Simulation summary

[LDA on r2SCAN+rVV10 geometries] short-circuited Pt(111)/wurtzite AlN(0001)/Pt(111) capacitor, 8 cation planes thick, fcc Pt strained to fit the film, abrupt single-domain model, with 1/3 N removed for each outermost cation at its top interface, polarized away from the top interface (remark: not checked against measurements; an electrode reconstructed; an electrode reconstructed in the reference capacitor; includes any change in the interface's reconstruction): energy change from the stoichiometric interface (relative to N2 at 0 K, uncorrected) = 2.16 eV per N removed